According to transition-state theory on r2SCAN+rVV10, the reaction O-H* + SiMe3(NHSiMe3) → O-SiMe2(NHSiMe3)* + CH4 (first ligand exchange) on α-cristobalite SiO2(101) with 4.9 single silanols per nm² (1.63 nm² cell) (remark: this method missed its lab check on barriers) has a log10 k for the surface reaction of the adsorbed reactant (k in s⁻¹, 100 °C) of -11.6, a log10 k for the surface reaction of the adsorbed reactant (k in s⁻¹, 200 °C) of -6.6, a log10 k for the surface reaction of the adsorbed reactant (k in s⁻¹, 300 °C) of -3.4 and a log10 k for the surface reaction of the adsorbed reactant (k in s⁻¹, 400 °C) of -1.1.
At the transition-state theory on ωB97M-V//r2SCAN+rVV10 level, the reaction Cl* + H* → HCl(g) (recombinative desorption; both atoms leave one Si atom) with both atoms from the first of two neighbouring top atoms that aren't dimerised (SiH-Cl and SiH-H) on otherwise H-saturated Si(001)(2×1) (cell cross-section 2.36 nm² parallel to the surface) (remark: r2SCAN+rVV10 missed its lab check on barriers) shows a lg(k/s⁻¹) at 400 °C of -7.7, a lg(k/s⁻¹) at 600 °C of -2.8, a lg(k/s⁻¹) at 800 °C of 0.4 and a lg(k/s⁻¹) at 1000 °C of 2.5.
At the transition-state theory on r2SCAN+rVV10 level, the reaction H* + H* → H2(g) (recombinative desorption; both atoms leave one Ge atom) with both atoms from the first of two neighbouring top atoms that aren't dimerised (GeH-H and GeH-H) on H-covered Si(001)-2×1, with its top two layers of Ge (cell cross-section 2.36 nm² parallel to the surface) (remark: this method missed its lab check on barriers) shows a lg(k/s⁻¹) at 400 °C of 1.7, a lg(k/s⁻¹) at 600 °C of 4.5, a lg(k/s⁻¹) at 800 °C of 6.2 and a lg(k/s⁻¹) at 1000 °C of 7.4.